Within r2SCAN+rVV10, fcc Pt(110)/monoclinic Ga2O3(100) is found to have a shortest nearest-neighbor distance across the interface of 2.27 Å and an interface dipole of 0.74 eV. Within r²SCAN, HfO2 with a crystalline Ru3Ir metal gate, with 4.5 interfacial O atoms per nm² (remark: a learned potential made the glass; this method failed its lab check) is found to have a metal gate effective work function of 5.118 eV. Within r2SCAN+rVV10 with HSE06 band edges, K(110)/SrO-terminated cubic perovskite-structured SrTiO3(001) is found to have a φBn of 0.32 eV. tetragonal TiAl(110)/cubic NaF(100) was studied in r2SCAN+rVV10 (remark: this method failed a lab check: work of separation), where its ideal work of separation equals 0.38 J/m². Within r2SCAN+rVV10, monoclinic TaSe3(10-1)/fcc Cu(110) is found to have an ideal work of separation of 1.07 J/m², a shortest nearest-neighbor distance across the interface of 2.28 Å and a Φ(film) − Φ(substrate) of 0.71 eV. the ZrCu5/AlN(10-10) interface was studied in r2SCAN with HSE06 band edges (remark: this method failed its lab check), where its φBn equals 2.17 eV and its φBp equals 3.44 eV. Within r2SCAN+rVV10, Pbcn FeAl3Si2(001) on Pbcn CaB2O4(101) is found to have a shortest nearest-neighbor distance across the interface of 1.80 Å and an interface dipole of 1.56 eV. Within r2SCAN+rVV10, Im-3m Fe(100) on Fm-3m NiO(100) is found to have a shortest nearest-neighbor distance across the interface of 1.97 Å and an interface dipole of 0.24 eV. Within r2SCAN+rVV10 with HSE06 band edges, Ti(10-11)/ML SnSe (remark: the sheet didn't stay whole; this method failed a lab check: a barrier's change between two contacts, against spectra) is found to have a φBn of 0.561 eV and a φBp of 0.984 eV. TiNi on BeTe(110) was studied in r²SCAN, where its interfacial energy σ equals 0.42 J/m². Within r2SCAN+rVV10 with HSE06 band edges, body-centered tetragonal In(001) on a tetragonal BaAu2O4(100) substrate (remark: this method failed a lab check: a barrier's change between two metals on one substrate) is found to have a φBn of 0.22 eV and a φBp of 2.78 eV. the Sb/InAlAs2(110) interface was studied in r²SCAN, where its interfacial energy σ equals 0.63 J/m².